crystal	symmetry	theory	calculated smallest direct gap [eV]	experiment
In2S3	R-3, #148	r²SCAN	1.150	In2S3 (β, I41/amd): smallest direct gap 2.0 eV (300 K, optical)